Calculated properties

formula & space group & case & method & binding energy of one added H atom [eV] & volume that one added H atom takes up [Å³] & change of the cell's net moment with one H atom added [μB] \\
\hline
WCoB & Pnma & interstitial H & DFT-r2SCAN & -1.00 & 2.2 & 0.00 \\
Sr3Ni2In3 & C2/m & interstitial H & DFT-r2SCAN & 0.45 & 2.4 & 0.00 \\